Simulation summary

corundum (Al₂O₃), aluminum vacancy neighboring hafnium incorporated on the aluminum sublattice, defect charge -3, electron spin 1/2, point symmetry ~C1 / DD-PBE0 on HSE06 geometries / total aluminum spin population 0.04 electrons / total hafnium spin population 0.68 electrons / total oxygen spin population 0.29 electrons